Computed values

| Compound | Symmetry | Case | Theory | Result |
|---|---|---|---|---|
| rhombohedral C4HfNbV2 | R3m | B_C defect (site 8 of 8), 12.5% B | r2SCAN+D3(BJ) | density of states N(E) averaged over approximately EF ± 0.4 eV 0.392 states/eV per atom |
| trigonal BaIrO6Sc | P312 | - | PBEsol | density of states N(E) averaged over approximately EF ± 0.4 eV 0.525 states/eV per atom; spin polarization ratio near the Fermi energy 42.58 %; maximum atom-resolved spin moment 0.818 μB |
| VCo3 | Pm-3m | Ru substituting for V, 1 in 8 | PBEsol | density of states N(E) averaged over approximately EF ± 0.4 eV 1.096 states/eV per atom |
| tetragonal Mn3Pd12Sb | P4/mmm | neutral Sb_Mn defect (site 2 of 2), 32-atom cell | r2SCAN | density of states N(E) averaged over approximately EF ± 0.4 eV 0.600 states/eV per atom; spin polarization ratio near the Fermi energy -8.43 %; total spin moment per cell 24.27 μB; maximum atom-resolved spin moment 4.348 μB |
| Mg2Ti3In | Amm2 | - | revTPSS | density of states N(E) averaged over approximately EF ± 0.4 eV 1.047 states/eV per atom |
| hexagonal Ni6P4Sc | P-6m2 | neutral H_i defect, 33-atom cell | r2SCAN | density of states N(E) averaged over approximately EF ± 0.4 eV 0.464 states/eV per atom |
| Nb5In | P4/mmm | neutral Nb vacancy (next to 14 Nb), 24-atom cell | LDA | density of states N(E) averaged over approximately EF ± 0.4 eV 0.955 states/eV per atom |
| orthorhombic AgGa2PtSr | Cmme | Au_Ag defect, 1 in 6 | SCAN+rVV10 | density of states N(E) averaged over approximately EF ± 0.4 eV 0.484 states/eV per atom |
| tetragonal GeSiZr4 | P4/mcc | neutral H_i defect, 24-atom cell | r2SCAN+SOC | density of states N(E) averaged over approximately EF ± 0.4 eV 0.456 states/eV per atom |
| MnFe3Si8 | P4/mmm | As substituting for Si (site 1 of 4), 12.5% As | MVS | density of states N(E) averaged over approximately EF ± 0.4 eV 0.393 states/eV per atom; spin polarization ratio near the Fermi energy 31.74 %; total spin moment per cell 1.007 μB; maximum atom-resolved spin moment 0.665 μB |
| cubic CoTi2 | Fd-3m | Zr_Ti defect (6-fold site), 1 in 16 | LDA | density of states N(E) averaged over approximately EF ± 0.4 eV 1.196 states/eV per atom |
| Ni3AgIn2 | P-6m2 | - | HISS | density of states N(E) averaged over approximately EF ± 0.4 eV 0.378 states/eV per atom |